First-principles data

[r2SCAN] amorphous InGaZnO4 (cooled at 3 K/ps), H atom (neighbours Ga at 1.68 Å (which has 4 O), Ga at 1.93 Å (3 O); nearest O at 2.58 and 2.60 Å) at an O vacancy holding one H (charge 0; as H on metal; the missing O was bonded to 3 Ga; nearest metals Ga at 1.7 Å, Ga at 1.9 Å, Ga at 2.2 Å, Ga at 3.0 Å and Zn at 3.4 Å) (remark: not checked against measurements; a learned potential made the glass; this form is never the stable one in HSE06): isotropic hyperfine constant A_iso of ¹H = 168 MHz, principal ¹H hyperfine coupling constant of least magnitude = 159 MHz, ¹H A-tensor principal value (middle by absolute value) = 159 MHz, ¹H hyperfine interaction along the principal axis of strongest coupling = 185 MHz